DFT (LDA) gives the (100) surface of rutile HfO2 (P42/mnm) (9.6 Å film) an ionization potential of 8.01 eV.
HSE06@PBE gives a (112̄0)-oriented slab of CdS (cadmium sulfide) (about 8 Å thick, with Te for the outermost S) an ionization potential of 6.22 eV.
PBE+D3(BJ) predicts that a sheet of BiSbI6 (R3) (1 layer) has an ionization potential of 6.20 eV.
DFT (LDA) predicts that a sheet of WSTe (P-3m1) (2 layers) has an ionization potential of 3.81 eV.
revPBE gives a (010)-oriented surface of BaAu₂PbO₄ (C2/m, no. 12) (7.6 Å film) an ionization potential of 4.39 eV.
PBE+D3(BJ) predicts that a two-dimensional crystal of As₂S₃ (arsenic trisulfide) (P1̄, no. 2) (2 layers) has an ionization potential of 5.52 eV.
DFT (PBE) gives a (112̄0)-oriented surface of ScTlSe₂ (R3̄m, no. 166) (7.8 Å film) an ionization potential of 4.73 eV.
hybrid DFT (HSE06) gives a two-dimensional crystal of ScNbN₂Br₂ (Pmm2, no. 25) (1 layer) (remark: doubtful) an ionization potential of 7.61 eV.
DFT (r2SCAN) predicts that the (110) surface of zinc-blende InP (F-43m) (8.4 Å film) has an ionization potential of 5.46 eV. In the lab, it shows an ionisation energy of 5.68 eV (single crystal, (110) face, photoelectric threshold).
DFT (r2SCAN) gives the (100) surface of HfGeO4 (Cmmm) (16.5 Å film) an ionization potential of 8.13 eV.
DFT (r2SCAN) gives a (010)-oriented surface of MgSnO₂ (P2₁/m, no. 11) (5.3 Å film) an ionization potential of 4.64 eV.
DFT (PBE) predicts that a (010)-oriented surface of In₄NPAs₂ (Cm, no. 8) (4.1 Å film) has an ionization potential of 5.37 eV.